r2SCAN with HSE06 band edges predicts that Pd$_{i}$ in monoclinic gallium aluminum nitride GaAl$_{7}$N$_{8}$ [Cm, #8] (an ordered alloy) (remark: a lower state may be missing; a charge may not be stable) has a highest stable charge of 4 e.
HSE06 at r2SCAN's lattice gives a N$_{C}$-O$_{C}$ pair in 4H-SiC (4H polytype, charge -1, C1 symmetry, local vibrational mode: the 2nd highest of 2, in a phonon gap) (remark: its lab check passed, but had no case like this) a harmonic wavenumber of 668 cm-1.
HSE06 predicts that Ge on Zn's site in MgZn7Se8 [F-43m] (an ordered alloy, on the 4b site with 4 Se neighbours at a mean 2.47 Å, with the pure elements as reservoirs) (remark: not checked against measurements) has a formation energy with Fermi level in mid gap of 2.40 eV, a most stable charge with Fermi level in mid gap of 1 e, a formation energy with Fermi level at valence band top (charge +2) of 0.07 eV, a formation energy with Fermi level at valence band top (charge +1) of 1.16 eV and a formation energy with Fermi level at valence band top (charge 0) of 2.49 eV.
rev-vdW-DF2 gives a bilayer of GaSe-type GaInS2 (S-In-Ga-S from the bottom) on HfSe2 in AbC AccA stacking (sites lettered from the bottom, anions in capitals, strained to a common lattice) (remark: not checked against measurements) a valence band maximum relative to the vacuum above of -5.364 eV and a conduction band minimum relative to the vacuum above of -4.878 eV.
r2SCAN+rVV10 predicts that Hf$_{0.5}$Zr$_{0.5}$O$_{2}$, tetragonal, S.G. P42/nmc (clamped to the polar phase's (101) plane at -1% biaxial strain, in its own lowest orientation, one quasi-random Hf16Zr16O64 cell) (remark: this method missed its lab check) has an energy relative to the polar Pca21 film of 56.3 meV per formula unit.
HSE06 gives a F$_{O}$-La$_{Hf}$ pair in hafnium zirconium oxide HfZrO$_{4}$ [Pc, #7] (polar orthorhombic phase, Hf and Zr in alternate (001) planes, charge -1, spin 1/2, on the O site with 1 Hf and 2 Zr at a mean 2.11 Å, about C1 symmetry, nucleus: La with 7 O at 2.21 to 2.82 Å and 1 F at 2.44 Å, part of the defect, 3.83 Å from the atom with the most spin) (remark: hardly checked against measurements for such a metal; the isotropic part lacks core polarization) a principal ¹³⁹La hyperfine value (smallest in size) of -0.41 MHz, a principal ¹³⁹La hyperfine value (middle in size) of 0.63 MHz and a principal ¹³⁹La hyperfine value (largest in size) of -0.87 MHz.
ωB97M-V/C-PCM//B3LYP-D4 gives the reaction SiF$_{2}$(CH$_{3}$)(OSiH$_{3}$) + HF → SiF$_{3}$(CH$_{3}$) + SiH$_{3}$(OH) in aqueous solution (undissociated molecules at 1 mol/L in pure water, no explicit solvent) (remark: checked against only a few measurements) a Gibbs energy of reaction at 25 °C of -18.6 kJ/mol.
r2SCAN gives an extra Ti atom in amorphous HfSiO4 (charge +3, mean over cells' lowest sites) (remark: this method missed its lab check; a learned potential made the glass) a distance from Ti to its nearest atom of 1.91 Å.